| Formula | System | Theory | Remark | Result |
|---|---|---|---|---|
| β-Si3N4 | Ge_N, on the N site with 3 Si neighbours at a mean 1.74 Å, net spin 1 μB at charge 0 and 0 μB at charge -1, in a metastable form at charge 0 | HSE06 + one-dimensional multiphonon theory | one charge is never the lowest (negative U); it has rearranged away from the named sites; the carrier changes its orbital on the way; one vibration describes it poorly; depends on where the coupling is taken; such values missed their lab check badly, and real capture can be far faster | σn (direct multiphonon, 300 K, q = 0) 3.9e-24 cm²; σn (direct multiphonon, 450 K, q = 0) 2.6e-23 cm²; nonradiative electron capture coefficient at 300 K, direct multiphonon emission, for a center initially in charge state 0 5.4e-17 cm³/s; activation energy of the electron capture cross-section near 300 K, charge state 0 0.11 eV |
| hydroxylated m-HfO2(-111) surface (coverages in nm⁻²: terminal OH 2.3, bridging OH 2.3, H2O 2.3) | band of the wag of OH2 bonded to Hf (mixed with the rock of OH2 bonded to Hf; the higher in wavenumber of 2 such; 3 modes per cell), 1.3 nm² cell | rev-vdW-DF2 | not checked against measurements | absolute IR intensity A per cell (E-field perpendicular to the surface) 190 km/mol |